First-principles data

r²SCAN+rVV10 run on single Sn adatom on freestanding single-layer h-BN with an B-centred tetravacancy (central B and its three neighbours removed), at the site where it adsorbs finished: q_Bader(Sn) = 0.36 e, Hirshfeld-partitioned spin magnetization on Sn = 0.92 μB, total spin moment of the cell = 2 μB, nearest-neighbor Sn–B distance = 2.95 Å
HISS run on •Ga≡N3 defect near the interface of Si₃N₄ on polar-face Al₀.₂₅Ga₀.₇₅N, 0.6 Å into the Al0.25Ga0.75N from interface 1, the metal face, (0001), of Al0.25Ga0.75N against Si3N4, total charge 0, reaction: Ga-H + H′2 → Ga-H′ + HH′ (remark: one path at one site in one model; the bonds that change differ from those named; not checked against measurements) finished: activation energy of the forward reaction = 0.82 eV, reverse activation energy = 0.82 eV, reaction energy ΔE_r (E_FS − E_IS) = 0.00 eV
rev-vdW-DF2 on r²SCAN+rVV10 geometries run on Ru (single atom) / free-standing pristine 1L GaS (remark: not checked against measurements; a trap on the path costs more to leave; the highest hop lies on one face, not in the crossing) finished: through-sheet diffusion barrier from where the atom lands = 0.12 eV
r²SCAN ΔSCF on r²SCAN+rVV10 geometries run on bare NiSi(010), in the setting Pnma, whose b is the shortest axis, surface Si atom (bonded to 4 Ni, and to O of the adsorbate; level with the adsorbate-free surface's top heavy atom) beside reacted N2O (split into N2 (on Ni) and O (on Si)), coverage 0.89 per nm² (remark: its lab check passed, but had no case like this; the thin slab distorts; the surface is metastable, as it has a lower form; other products may be lower) finished: E_B(Si 2p3/2) (E_F = 0, calibrated to one experimental line) = 99.93 eV, XPS chemical shift of Si 2p3/2 from the substrate component = 0.36 eV, Si 2p3/2 initial-state shift vs. the substrate line = 0.34 eV, Si 2p3/2 final-state shift vs. the substrate line = 0.02 eV